First-principles data

compound	case	theory	remark	Gibbs energy of the product complex relative to the separated reactants (25 °C) [kJ/mol]
the aqueous cleavage of the Si-O bond of Si(OSiH3)(OH)F-OSiH3 (a cluster model of SiO2) by two HF	3 further explicit waters, etchant at 1 mol/L, its parts already together, associative path	PBE0-D3(BJ)/SMD//B3LYP-D4	this method missed its lab check	18.0
wet-etch step in which HF in water breaks the Ta-O bond of the Ta₂O₅ cluster model TaO(OH)₂-OTaO(OH)₂	6 added explicit waters, c(etchant) = 1 mol/L, via initial addition of the new group to the metal	LC-ωPBE-D3(BJ)/SMD//B3LYP-D4	this method missed its lab check; includes the metal's uptake of water; the metal may hold too few waters; forms with a further bridge, which can be much lower, were left out	-106.7